Simulation summary

Calculations on the reaction Ru(tmm)(CO)3 → Ru(tmm)(CO)2* + CO (Ru(tmm)(CO)3 = tricarbonyl(trimethylenemethane)ruthenium) at a full inhibitor layer of aniline (bound by aniline → aniline*; 0.9 per nm²) on amorphous Al2O3 with a surface F density of 7.2 nm⁻² (10 Pa gas pressure, 1.11 nm² cell) with transition-state theory on optB88-vdW//r2SCAN+rVV10 (remark: not checked against measurements; an unconfirmed saddle; one patch of a glass that a learned potential made; the slab has a lower form; with estimated vibrations) yield a log10 of the net turnover frequency in s⁻¹ at 150 °C, neglecting competing reactions of -12.7, a log10 of the net turnover frequency in s⁻¹ at 250 °C, neglecting competing reactions of -10.4 and a log10 of the net turnover frequency in s⁻¹ at 350 °C, neglecting competing reactions of -8.9. Calculations on tricarbonyl(trimethylenemethane)ruthenium adsorbed on a full inhibitor layer of bis(dimethylamino)dimethylsilane (bound by SiMe2(NMe2)2 + H* → SiC4H12N* + C2H7N; 2.0 per nm²), less one molecule per cell, on OH-terminated a-MoO3 (4.1 OH/nm²) as a model for molybdenum native oxide (cell footprint 1.46 nm²) with optB88-vdW//r2SCAN+rVV10 (remark: not checked against measurements; one patch of a glass that a learned potential made; the reference layer relaxed to a lower form) yield a molecular ΔE_ads (negative for binding) of -1.15 eV. With r2SCAN+rVV10, we obtain for the reaction C2H5* → C2H4 + H* at a full inhibitor layer of iodoethane (bound by EtI → C2H5* + I*; 2.6 per nm²) on Mo(110) (clean surface) (cell footprint 1.54 nm²) a C–H separation at the saddle point for the bond that breaks of 1.59 angstrom, a smallest of the 4 scissile carbon–molybdenum bond distances at the transition state of 2.27 angstrom, a longest carbon–molybdenum distance in the transition state among the 4 such bonds broken in the reaction of 2.73 angstrom, a lower bound on the saddle-point imaginary frequency of 929 cm⁻¹ and a ZPE correction to the barrier of -0.13 eV. Calculations on the reaction Ru(acac)2(CO)2 → C12H13O6Ru* + H* (by C-H scission, with the H going to the surface's N; Ru(acac)2(CO)2 = bis(acetylacetonato)dicarbonylruthenium) at a full inhibitor layer of aniline (bound by aniline → C6H6N* + ½ H2; 4.5 per nm²) on clean TiN(100) surface (10 Pa gas pressure, 1.78 nm² cell) with transition-state theory on optB88-vdW//r2SCAN+rVV10 (remark: not checked against measurements; from a constrained structure, not a true saddle; the final products' energy is unknown; with estimated vibrations) yield a log10 of the net turnover frequency in s⁻¹ at 150 °C, neglecting competing reactions of -44.8, a log10 of the net turnover frequency in s⁻¹ at 250 °C, neglecting competing reactions of -37.3 and a log10 of the net turnover frequency in s⁻¹ at 350 °C, neglecting competing reactions of -32.1.